Task: estimate the r²SCAN result for Sc4BBrCl4 (space group C2/m).
Answer: lattice parameter a 16.09 Å, b-axis length 3.610 Å and c lattice constant 7.614 Å

Task: estimate the PBEsol result for FeCo4Al5 (space group P4/mmm).
Answer: lattice parameter a 2.824 Å and c lattice constant 14.15 Å